Simulation summary

PET-MAD-S 1.6 (machine-learned potential) predicts that a neutral Ge vacancy (site 5 of 5) in SnGe4 [Cm] (30-atom cell, Ge-rich) has an E_form of 2.42 eV.
PET-OMat-S+D3(BJ) (machine-learned potential) predicts that a neutral Zn vacancy in wurtzite ZnO [P63mc] (36-atom cell, Zn-rich) has an E_form of 5.49 eV.
PBEsol gives a neutral B interstitial in TiSe [P63/mmc] (36-atom cell, Ti-rich) an E_form of 2.87 eV.
PBE gives a neutral native P interstitial in Al₃InP₄ [P-43m] (32-atom simulation cell, with respect to the elemental phases) (remark: doubtful: it includes the strain energy of another functional's geometry) an E_form of 3.51 eV.